Q: What does r²SCAN give for a defect pair of B on the Si site and Sc on the Si site in 4H-carborundum (most favourable atomic arrangement for each defect charge) (remark: the pair may not be bound; not checked against measurements)?
A: The relaxation volume (charge -2, Fermi level at the valence band top) is 3.7 Å³, the relaxation volume (charge -2, Fermi level at the conduction band bottom) is 3.0 Å³, the slope of the formation energy with tensile biaxial strain in the (001) plane (charge -2, Fermi level at the valence band top) is -100 meV/%, the slope of the formation energy with tensile strain under uniaxial stress along [100] (charge -2, Fermi level at the valence band top, minimum over orientations) is -45 meV/% and the slope of the formation energy with tensile strain under uniaxial stress along [100] (charge -2, Fermi level at the valence band top, maximum over orientations) is -30 meV/%.